Computed values

At the vdW-DF-cx level, AgNbCl₆ (No. 149) shows a density of 3.59 g/cm³.
At the PBE level, Li₂YGa (No. 51) shows a density of 3.16 g/cm³, an energy above competing phases of 141 meV/atom, a cohesive energy of 2.70 eV/atom and a states at Fermi level of 0.94 per eV per atom.
According to r2SCAN, AlHTe (I212121) has a volume of 24.9 Å³ per atom.
At the r2SCAN+rVV10 level, AgAl₂Te₃Br (No. 8) shows an energy of formation of -0.56 eV per atom.